With r2SCAN+rVV10, we obtain for the reaction SiH3CH3(g) → SiH2CH3* + H* (dissociative adsorption; SiH2CH3 goes to the C atom and H to the Si atom) at two bonded surface atoms (bare Si and bare C) on 4H-SiC(112̄0) slab with the remaining surface sites capped by H atoms (1.07 nm² cell) a Si–C interatomic distance for the new bond in the product structure of 1.92 Å and a H–Si interatomic distance for the new bond in the product structure of 1.48 Å.
Calculations on the reaction SiH2(g) → SiH2* (addition to dangling bonds; one Si atom bonds to the bare site) at a bare C atom on diamond(001)-2x1, H-covered except at the site (a neighbouring C bears H, 1.01 nm² cell) with r2SCAN+rVV10 yield an interatomic distance of the newly created Si-C bond in the reaction product of 1.90 Å.